Formula; Symmetry; System; Method; Remark; Result
Ni2ZrSi2; #139; -; SOGGA; -; density of electronic states g(E) within roughly 0.4 eV on either side of the Fermi level 0.608 states/eV per atom
Au3Y2Ca; #123; -; r²SCAN+rVV10; -; density of electronic states g(E) within roughly 0.4 eV on either side of the Fermi level 0.550 states/eV per atom
RuMo3N4; #187; Mn dopant on a Mo site (site 4 of 4), 5.56% Mn substitution; DFT-PBEsol; -; "density of electronic states g(E) within roughly 0.4 eV on either side of the Fermi level 0.559 states/eV per atom; spin polarization P close to the Fermi level 3.95 %; largest on-site spin moment 2.604 Bohr magnetons"
Ag3AuIn8; P422; -; HSE03; doubtful; density of electronic states g(E) within roughly 0.4 eV on either side of the Fermi level 0.325 states/eV per atom
Sn3Ge13; #8; neutral Sn-site vacancy (site 1 of 3), supercell size: 48 atoms; DFT (r2SCAN); -; density of electronic states g(E) within roughly 0.4 eV on either side of the Fermi level 0.141 states/eV per atom
ZnAg4; #12; In dopant on a Zn site, 1 in every 7 substituted; DFT-PBEsol; -; density of electronic states g(E) within roughly 0.4 eV on either side of the Fermi level 0.262 states/eV per atom
AuRh4La2As3; #115; neutral Rh-site vacancy (site 2 of 3), supercell size: 30 atoms; hybrid DFT (HSE06); -; density of electronic states g(E) within roughly 0.4 eV on either side of the Fermi level 0.386 states/eV per atom
Sr3FeN3; P63/m; neutral Fe vacancy, 28-atom cell; WC; -; "density of electronic states g(E) within roughly 0.4 eV on either side of the Fermi level 0.503 states/eV per atom; spin polarization P close to the Fermi level 11.29 %; net spin magnetization integrated over the cell 1.656 Bohr magnetons; largest on-site spin moment 1.396 Bohr magnetons"
Mo5Ag2; I4/mmm; -; DFT (r2SCAN); -; density of electronic states g(E) within roughly 0.4 eV on either side of the Fermi level 0.788 states/eV per atom
CdTa5Se12; #157; two solute atoms far from each other; DFT (LDA); -; density of electronic states g(E) within roughly 0.4 eV on either side of the Fermi level 0.526 states/eV per atom
Cd2TaPd9; P4/mmm; -; optPBE-vdW; -; density of electronic states g(E) within roughly 0.4 eV on either side of the Fermi level 0.699 states/eV per atom
Hf2GeSb; #160; neutral Ge-site vacancy, supercell size: 28 atoms; BEEF-vdW; -; density of electronic states g(E) within roughly 0.4 eV on either side of the Fermi level 0.529 states/eV per atom